## RhAl (Pm-3m), F migration by the interstitial mechanism
RPBE on rescaled r²SCAN geometries results
remark: not checked against measurements
migration barrier for 3D diffusion without ZPE correction: 0.48 eV
energy barrier to diffusion in 3D with zero-point vibrational energy from r2SCAN: 0.48 eV